DFT results

SnSi4C5 (I-4m2)
functional: GFN1-xTB (tight binding)
mh* (harmonic average over directions): 0.791 m0
VRH shear modulus G: 119.7 GPa
modulus of elasticity (Hill average): 298.4 GPa
single-crystal elastic constant C11: 409.0 GPa
single-crystal elastic constant C12: 57.38 GPa

MnGa2Se4 (I-42m), -1.6% biaxial strain in the (001) plane
functional: PBE
strain perpendicular to the (001) plane: 1.529 %

monoclinic IrCoSi2 (P21)
functional: PBEsol
mean Ir-site bond distance (CN = 13): 2.640 Å

YGaN2 (P3m1), -1.2% biaxial strain in the (0001) plane
functional: PBEsol
strain perpendicular to the (0001) plane: 1.361 %

tetragonal Al5P4Bi (I-4)
functional: GFN1-xTB (tight binding)
compression modulus: 59 GPa

triclinic Ge2SSe (P1)
functional: LDA
mh* (harmonic average over directions): 0.389 m0
Γ-point frequency of the computational cell's topmost phonon branch: 292.8 cm⁻¹
energy relative to the Pm ordering: 0.070 meV/atom

trigonal NbTa2K3O9 (P-3m1)
functional: PBE
ΔEf: -2.63 eV per atom

Pd3Bi2AlI2 (I-4m2)
functional: MACE-MPA-0 (machine-learned potential)
remark: doubtful: it includes the strain energy of another functional's geometry
ΔEf: -0.37 eV per atom

ferruccite (NaBF4) (Cmcm), +2.4% shear strain between [010] and [001]
functional: MACE-MPA-0 (machine-learned potential)
strain energy Es: 0.246 meV/atom
shear stress τ: 0.261 GPa

orthorhombic ZnNiMg (Imma)
functional: LDA
cell volume per atom: 13.7 A^3/atom

tetragonal BiInCa4 (P4mm)
functional: PET-MAD-S 1.6 (machine-learned potential)
compression modulus: 29 GPa

GeS, nanosheet
functional: PBEsol
remark: doubtful
lattice constant b: 4.020 Å

WSeTe, sheet
functional: r2SCAN+D3(BJ)
lowest zone-centre optic mode frequency (negative when imaginary): 141.6 cm⁻¹

VTe2, nanosheet
functional: PBE
maximum local spin moment: 0.928 Bohr magnetons

trigonal ReMo2TiS8 (P3m1)
functional: PBE+D3(BJ)
density ρ: 5.425 g/cm^3
average distance from each atom to its closest neighbor: 2.400 Å
unit-cell edge length a: 3.195 Å
lattice parameter c: 23.63 Å
mean Ti-site bond distance (CN = 6): 2.398 Å

rhombohedral PbSnCe2O6 (R3)
functional: r2SCANh
calculated energy band gap: 2.22 eV